DFT results

Li2Sr2PAs (No. 187) by PBEsol => cell volume per atom 22 Å³ per atom
K2AuBr4 (No. 123) by MS-PBEl => cell volume per atom 38 Å³ per atom
SrRh2P2 (P3221) by PET-MAD-S 1.6 (machine-learned potential) => cell volume per atom 19 Å³ per atom
GaMg2Ge (No. 160) by PBEsol => cell volume per atom 21 Å³ per atom
LaAgAlSi2 (I4mm) by r²SCAN+D3(BJ)-ATM => cell volume per atom 20 Å³ per atom
KVBr4Cl2 (No. 119) by LDA => cell volume per atom 27 Å³ per atom
Li2ZnCdIn2Se6 (No. 1) by r²SCAN => cell volume per atom 26 Å³ per atom
PbSeS (Ima2) by r²SCAN => cell volume per atom 26 Å³ per atom